Computed values

Compound; Space group; System; Method; Result
CoRhZrTe6; P2_1/m, #11; -; r²SCAN+rVV10; "D_calc 7.39 g cm⁻³; E_hull (compound itself excluded from the hull) 35 meV per atom; E_coh per atom 4.08 eV/atom; total density of states (TDOS) at EF 0.25 per eV per atom"
SrGeO2; Cmcm, #63; -; r²SCAN; total magnetic moment per atom 0.0 μB per atom
Nb5Fe4Pd; C2/m, #12; -; r²SCAN; mean atomic volume 15 Å³ per atom
BaZrO2; I4/mmm; -; r²SCAN; total magnetic moment per atom 0.0 μB per atom
Ga2MoO5; P-1; -; r²SCAN; mean atomic volume 11 Å³ per atom
NiGe3; Pnma; -; r²SCAN; E_f 0.1 eV/atom
MnRuAs; P-62m, #189; -; r²SCAN; "rigidity modulus 74 GPa; elastic modulus (E) 195 GPa"
NaNi3Te2O12; P-3, #147; -; r²SCAN; "rigidity modulus 47 GPa; elastic modulus (E) 121 GPa"
Nb2SeS2; P-1, #2; -; r²SCAN+rVV10; "D_calc 5.62 g cm⁻³; E_hull (compound itself excluded from the hull) 145 meV per atom; E_coh per atom 5.59 eV/atom; total density of states (TDOS) at EF 0.17 per eV per atom"
Zr2Cr3Si5; P4/mnc, #128; -; r²SCAN; mean atomic volume 15 Å³ per atom
CuMgGe3N5; P2221; -; r²SCAN; "D_calc 5.08 g cm⁻³; E_hull (compound itself excluded from the hull) 191 meV per atom; E_coh per atom 4.30 eV/atom"
LiMnOs3; C2/m; -; r²SCAN; "site magnetic moment (max.) 3.69 Bohr magnetons; ferromagnetic stabilization energy relative to the lowest competing magnetic order -207 meV per magnetic atom"
Co2Ga2Al; P-3m1, #164; -; r²SCAN; E_f -0.2 eV/atom
ordered W0.5Mo0.5N2; P2_12_12_1, #19; -; r²SCAN; calculated E_gap 1.0 eV
Hf2Ta3Sn4; Fmmm, #69; ISPIN = 1; r²SCAN; E_f -0.1 eV/atom
Mg3TeS2; Cmc2_1, #36; -; r²SCAN+rVV10; B0 52 GPa
BaScAlTe4; I-4, #82; -; r²SCAN+rVV10; mean atomic volume 36 Å³ per atom
ZnGeSb2; P-4m2, #115; -; r²SCAN; B0 53 GPa
CuTiSbS4; C2/m; -; r²SCAN+rVV10; E_f -0.7 eV/atom
Cs4InSn2Bi; C2/c, #15; (10-1) surface; r²SCAN; surface energy σ 0.2 J m⁻²
In2CrO3; P2_1/c, #14; -; r²SCAN+U; "D_calc 5.93 g cm⁻³; E_hull (compound itself excluded from the hull) 85 meV per atom; total density of states (TDOS) at EF 0.03 per eV per atom"
Ni11Ir; P-62m, #189; -; r²SCAN; B0 228 GPa
Al2WO6; P-31m, #162; -; r²SCAN; E_f -2.8 eV/atom
MgGa2SiAs4; I-4, #82; -; r²SCAN+rVV10; "D_calc 4.46 g cm⁻³; E_coh per atom 3.50 eV/atom"